{"compound": "hexagonal MnS2", "space_group": "P63mc", "method": "DFT-HSE06", "total magnetic moment per atom [μB/atom]": 1.0}
{"compound": "trigonal V4Se7S", "space_group": "P3m1", "method": "rVV10", "total magnetic moment per atom [μB/atom]": 0.3}
{"compound": "tetragonal LaNi9In2 (100) surface", "space_group": "P4/mbm", "system": "film thickness 8.2 Å", "method": "DFT-PBEsol", "total magnetic moment per atom [μB/atom]": 0.2}
{"compound": "monoclinic V2Mo2S4TeSe3", "space_group": "Pm", "method": "vdW-DF-cx", "total magnetic moment per atom [μB/atom]": 0.1}
{"compound": "orthorhombic TlMnCl3 (010) surface", "space_group": "Pnma", "system": "film thickness 5.6 Å", "method": "DFT-PBEsol", "total magnetic moment per atom [μB/atom]": 1.0}
{"compound": "rhombohedral CoCu2Al4 (11-20) surface", "space_group": "R-3m", "system": "film thickness 4.1 Å", "method": "DFT-PBEsol", "total magnetic moment per atom [μB/atom]": 0.2}
{"compound": "Cs2CrF6", "space_group": "Fm-3m", "system": "(110) surface, 6.3 Å film", "method": "BLYP", "total magnetic moment per atom [μB/atom]": 0.2}
{"compound": "monoclinic HfZr2Cr2N5 (001) surface", "space_group": "C2/m", "system": "film thickness 9.8 Å", "method": "DFT-PBEsol", "total magnetic moment per atom [μB/atom]": 0.5}
{"compound": "monoclinic NbVAu10", "space_group": "C2/m", "method": "DFT-HSE06", "remark": "not the ground state", "total magnetic moment per atom [μB/atom]": 0.1}
{"compound": "monoclinic Mg3La2Co2", "space_group": "C2/m", "method": "DFT-r2SCAN", "total magnetic moment per atom [μB/atom]": 0.2}
{"compound": "cubic Mn4GeS8", "space_group": "F-43m", "method": "DFT-HSE06", "total magnetic moment per atom [μB/atom]": 1.2}
{"compound": "Ti4Fe3Pd", "space_group": "P4/mmm", "method": "BEEF-vdW", "total magnetic moment per atom [μB/atom]": 0.1}
{"compound": "orthorhombic CoPd2 (001) surface", "space_group": "Immm", "system": "film thickness 8.1 Å", "method": "BEEF-vdW", "total magnetic moment per atom [μB/atom]": 0.9}
{"compound": "trigonal Mg2MnBr6", "space_group": "P-31m", "method": "LAK", "total magnetic moment per atom [μB/atom]": 0.6}
{"compound": "trigonal TiMn2O6 (10-10) surface", "space_group": "P-31m", "system": "film thickness 12.4 Å", "method": "DFT-HSE06", "remark": "not the ground state", "total magnetic moment per atom [μB/atom]": 0.7}
{"compound": "tetragonal DyAgTe2", "space_group": "P-421m", "method": "DFT-r2SCAN", "total magnetic moment per atom [μB/atom]": 1.2}